Rb2BiPuTe4 (P2/m, No. 10) / r²SCAN+rVV10 / Rb 4p electron count per atom (filled states) 6.0 / band center ε_4p − E_VBM of occupied Rb states -11.51 eV / Bi 6s electron count per atom (filled states) 2.0 / band center ε_6s − E_VBM of occupied Bi states -10.77 eV / Bi 6p electron count per atom (filled states) 2.4 / Pu 6d electron count per atom (filled states) 2.1
Ca2AgP (P21/m) / r²SCAN / Ag 4d electron count per atom (filled states) 9.9 / band center ε_4d − E_VBM of occupied Ag states -5.12 eV / P 3p electron count per atom (filled states) 4.8 / band center ε_3p − E_VBM of occupied P states -2.44 eV
Ba2PdPt2 (C2/c, No. 15) / r²SCAN / Ba 5p electron count per atom (filled states) 6.0 / normalized first moment of the occupied Ba 5p projected density of states about EF -13.53 eV / Pd 4d electron count per atom (filled states) 9.5 / normalized first moment of the occupied Pd 4d projected density of states about EF -2.31 eV / Pt 5d electron count per atom (filled states) 9.3 / normalized first moment of the occupied Pt 5d projected density of states about EF -2.62 eV
CsLa(SO4)2 (P21/c, No. 14) / r²SCAN / Cs 5p electron count per atom (filled states) 6.0 / band center ε_5p − E_VBM of occupied Cs states -5.16 eV / La 5d electron count per atom (filled states) 1.1 / band center ε_5d − E_VBM of occupied La states -3.61 eV / La 4f electron count per atom (filled states) 0.2 / band center ε_4f − E_VBM of occupied La states -2.06 eV
Au8GaAl2 (C2/m) / r²SCAN / Al 3p electron count per atom (filled states) 2.5 / normalized first moment of the occupied Al 3p projected density of states about EF -4.34 eV
YNp2O6 (P-1, No. 2) / r²SCAN+U / Y 4d electron count per atom (filled states) 1.1 / band center ε_4d − E_VBM of occupied Y states -3.63 eV / Np 6d electron count per atom (filled states) 1.4 / band center ε_6d − E_VBM of occupied Np states -4.48 eV / Np 5f electron count per atom (filled states) 3.6 / band center ε_5f − E_VBM of occupied Np states -1.53 eV
C21H18O (P-1, No. 2) / r²SCAN+rVV10 / C 2p electron count per atom (filled states) 2.9 / band center ε_2p − E_VBM of occupied C states -4.30 eV / H 1s electron count per atom (filled states) 0.7 / band center ε_1s − E_VBM of occupied H states -5.26 eV / O 2p electron count per atom (filled states) 4.6 / band center ε_2p − E_VBM of occupied O states -3.29 eV
La5Si2Bi2 (Cmce, No. 64) / r²SCAN+rVV10 / La 5d electron count per atom (filled states) 2.1 / normalized first moment of the occupied La 5d projected density of states about EF -1.89 eV / La 4f electron count per atom (filled states) 0.1 / normalized first moment of the occupied La 4f projected density of states about EF -1.51 eV / Si 3p electron count per atom (filled states) 2.9 / normalized first moment of the occupied Si 3p projected density of states about EF -2.03 eV
Ca4BiAsBr2 (P2/m) / r²SCAN+rVV10 / As 4p electron count per atom (filled states) 5.0 / band center ε_4p − E_VBM of occupied As states -1.60 eV / Br 4p electron count per atom (filled states) 5.7 / band center ε_4p − E_VBM of occupied Br states -5.15 eV
K2NaInBr6 (P21/c, No. 14) / r²SCAN+rVV10 / K 3p electron count per atom (filled states) 6.0 / band center ε_3p − E_VBM of occupied K states -11.53 eV / In 5s electron count per atom (filled states) 0.9 / band center ε_5s − E_VBM of occupied In states -5.26 eV / In 5p electron count per atom (filled states) 1.5 / Br 4p electron count per atom (filled states) 5.6
La6RhGe2S14 (P1, No. 1) / r²SCAN / La 5d electron count per atom (filled states) 1.7 / La 4f electron count per atom (filled states) 0.2 / band center ε_4f − E_VBM of occupied La states -2.40 eV / Rh 4d electron count per atom (filled states) 7.9 / band center ε_4d − E_VBM of occupied Rh states -2.36 eV / Ge 4s electron count per atom (filled states) 1.1
Rb2Mg2S3 (C2/m) / r²SCAN+rVV10 / Rb 4p electron count per atom (filled states) 6.0 / band center ε_4p − E_VBM of occupied Rb states -10.52 eV / S 3p electron count per atom (filled states) 5.4 / band center ε_3p − E_VBM of occupied S states -1.68 eV
CrNiRu3 (P21/m) / r²SCAN / Cr 3d electron count per atom (filled states) 4.9 / normalized first moment of the occupied Cr 3d projected density of states about EF -2.33 eV / Ni 3d electron count per atom (filled states) 8.8 / normalized first moment of the occupied Ni 3d projected density of states about EF -2.25 eV / Ru 4d electron count per atom (filled states) 7.2 / normalized first moment of the occupied Ru 4d projected density of states about EF -3.19 eV
WNi2Ir (Pmmn) / r²SCAN / W 5d electron count per atom (filled states) 5.0 / normalized first moment of the occupied W 5d projected density of states about EF -3.73 eV / Ni 3d electron count per atom (filled states) 8.8 / normalized first moment of the occupied Ni 3d projected density of states about EF -2.29 eV / Ir 5d electron count per atom (filled states) 7.9 / normalized first moment of the occupied Ir 5d projected density of states about EF -4.01 eV
K4Pu3TiTe8 (R-3m, No. 166) / r²SCAN+rVV10 / K 3p electron count per atom (filled states) 6.0 / band center ε_3p − E_VBM of occupied K states -14.34 eV / Pu 6d electron count per atom (filled states) 2.1 / Pu 5f electron count per atom (filled states) 5.4 / band center ε_5f − E_VBM of occupied Pu states -0.87 eV / Ti 3d electron count per atom (filled states) 2.6
HfTiNi4Al2 (P-6m2) / r²SCAN / Al 3p electron count per atom (filled states) 2.6 / normalized first moment of the occupied Al 3p projected density of states about EF -3.12 eV
Cs4PaO2(CO3)3 (C2/c) / r²SCAN / Cs 5p electron count per atom (filled states) 5.9 / band center ε_5p − E_VBM of occupied Cs states -6.26 eV / Pa 6d electron count per atom (filled states) 1.7 / band center ε_6d − E_VBM of occupied Pa states -3.30 eV / Pa 5f electron count per atom (filled states) 1.6 / band center ε_5f − E_VBM of occupied Pa states -1.62 eV
Y5Pd6In11 (Cmmm) / r²SCAN / Y 4d electron count per atom (filled states) 1.9 / normalized first moment of the occupied Y 4d projected density of states about EF -2.40 eV / Pd 4d electron count per atom (filled states) 9.3 / normalized first moment of the occupied Pd 4d projected density of states about EF -3.46 eV / In 5s electron count per atom (filled states) 1.1 / normalized first moment of the occupied In 5s projected density of states about EF -6.08 eV
Co2(OH)3Cl (C2/m, No. 12) / r²SCAN+U / Co 3d electron count per atom (filled states) 7.2 / band center ε_3d − E_VBM of occupied Co states -2.84 eV / O 2p electron count per atom (filled states) 5.2 / band center ε_2p − E_VBM of occupied O states -4.32 eV / H 1s electron count per atom (filled states) 0.3 / band center ε_1s − E_VBM of occupied H states -6.91 eV
CrRh5Ga4 (Pmmm, No. 47) / r²SCAN / Cr 3d electron count per atom (filled states) 4.8 / normalized first moment of the occupied Cr 3d projected density of states about EF -1.90 eV / Rh 4d electron count per atom (filled states) 8.4 / normalized first moment of the occupied Rh 4d projected density of states about EF -3.04 eV / Ga 4s electron count per atom (filled states) 1.0 / normalized first moment of the occupied Ga 4s projected density of states about EF -8.12 eV
La2Mg6Ga3 (P-62m, No. 189) / r²SCAN / La 5d electron count per atom (filled states) 2.3 / normalized first moment of the occupied La 5d projected density of states about EF -1.52 eV / La 4f electron count per atom (filled states) 0.1 / normalized first moment of the occupied La 4f projected density of states about EF -0.93 eV / Ga 4s electron count per atom (filled states) 1.5 / normalized first moment of the occupied Ga 4s projected density of states about EF -6.11 eV
Sc5Zr4Zn (P4/mmm, No. 123) / r²SCAN / Sc 3d electron count per atom (filled states) 1.8 / normalized first moment of the occupied Sc 3d projected density of states about EF -1.12 eV / Zr 4d electron count per atom (filled states) 3.3 / normalized first moment of the occupied Zr 4d projected density of states about EF -1.10 eV / Zn 3d electron count per atom (filled states) 9.9 / normalized first moment of the occupied Zn 3d projected density of states about EF -7.23 eV
Ba3CeVS6 (R-3c, No. 167) / r²SCAN+rVV10 / Ba 5p electron count per atom (filled states) 6.0 / band center ε_5p − E_VBM of occupied Ba states -12.94 eV / Ce 5d electron count per atom (filled states) 2.2 / Ce 4f electron count per atom (filled states) 1.0 / band center ε_4f − E_VBM of occupied Ce states -1.27 eV / V 3d electron count per atom (filled states) 3.7
C8H10MnN12 (P-1, No. 2) / r²SCAN+rVV10 / H 1s electron count per atom (filled states) 0.5 / band center ε_1s − E_VBM of occupied H states -7.63 eV